DFT results

formula; space group; functional; result
trigonal B5GaP6; P3m1; r²SCAN; "lattice constant a 3.284 Å; lattice constant c 16.59 Å"
hexagonal InZr5; P-62m; GGA-PBEsol; density of states within about 0.4 eV of the Fermi level 1.034 states/eV per atom